Calculated properties

- the first intermediate in the aqueous cleavage of the Ge-O bond of Ge(OH)3-OGe(OH)3 (a cluster model of GeO2) by HF, 6 further explicit waters, etchant at 1 mol/L, associative path; at this point: adduct: B3LYP-D4/C-PCM Ge–O distance to the leaving group 1.881 Å, Ge–F distance to the incoming group 1.867 Å, new bond–leaving group bond angle 178 °
- Hf–O rupture in Hf(OH)3–OZr(OH)3 by OH⁻ in aqueous medium (cluster model, doped or mixed HfO2), extra explicit H2O: 3, etchant: 1 mol/L, reaction type: hydrolysis: PBE0-D3(BJ)/SMD//B3LYP-D4 (remark: this method missed its lab check; the change with temperature is unreliable; the metal has fewer neighbors than in many solids, so may react far more easily than its film; the metal may hold too few waters; ωB97M-V's barriers on metals are below measured ones; forms with a further bridge, which can be much lower, were left out) log10(k_Eyring/s⁻¹) per bond at 80 °C with 1 mol/L etchant 4.6
- (101) face of alpha-cristobalite SiO2 with 2.4 O-bound trimethylsilyl groups and 2.4 OH groups per square nanometre, surface O atom (bonded to H and Si, and to Mo of the adsorbate; 3.4 Å below the adsorbate-free surface's top heavy atom) beside intact adsorbed MoCl5, coverage 0.61 × 10¹⁴ cm⁻²: r2SCAN on r2SCAN+rVV10 geometries (remark: one of several forms of this termination) Q_Bader of O (ground state) -1.46 e, Bader atomic charge q(O) in the core-hole final state, hole charge counted -0.92 e
- CH2 adsorbed on Al/Cu-terminated θ-CuAl2(101): optB88-vdW//rev-vdW-DF2 (remark: the same calculation in rev-vdW-DF2 missed its lab check) reaction energy of formation from gaseous CH4 and gaseous H2 1.06 eV
- free-standing (100) slab of tetragonal (P42/nmc) HfO2 with 3 cation layers, hkl relative to a 3.6 Å × 3.6 Å × 5.2 Å cell, unpassivated: PBEsol on r2SCAN+rVV10 geometries (remark: not checked against measurements; the film left that phase as it relaxed, and what it became depends on the search) abs. face-to-face vacuum-level offset 0.47 eV
- amorphous InGaZnO4 (cooled at 3 K/ps), O atom (bonded to 2 In, 1 Ga and 1 Zn; 3.62 Å from the defect) at an O vacancy (charge +2; the missing O was bonded to 2 In, 1 Ga and 1 Zn; nearest metals Zn at 2.3 Å, Ga at 2.3 Å, In at 2.4 Å, In at 2.4 Å and Zn at 3.7 Å): LAK on r2SCAN geometries (remark: such values missed their lab check; a learned potential made the glass; the sign means little, as η is near 1) C_Q(¹⁷O) 1.40 MHz
- interstitial Ti atom in Si-rich hydrogenated amorphous silicon nitride (a-SiN:H) containing 13 at.% H, charge +3, Fermi level at the gap centre, ⟨lowest-energy site⟩ averaged over the simulation cells: PBEsol on r2SCAN geometries (remark: not checked against measurements; the glass is a bond-switching model; the guest binds to a flaw of the glass in some cells) heat of solution relative to bulk Ti 3.37 eV, E_sol vs. isolated Ti atom -2.45 eV
- a-InGaZnO (In:Ga:Zn = 1:4:1), In atom (bonded to 6 O; 2.77 Å from the defect) at an O vacancy with one H 2.6 Å away (charge -1; as H on metal; the missing O was bonded to 1 In and 2 Ga; the metals nearest to the vacant site are Ga at 1.4 Å, In at 1.9 Å, Ga at 2.1 Å, Zn at 3.1 Å and Ga at 3.4 Å): DFT (r2SCAN) (remark: such values missed their lab check, which had only other elements; a learned potential made the glass; metals trap two of the electrons, and in HSE06 such forms are almost never as stable as charge +1) C_Q (e²qQ/h) of ¹¹⁵In 169 MHz, quadrupolar asymmetry parameter ηQ 0.41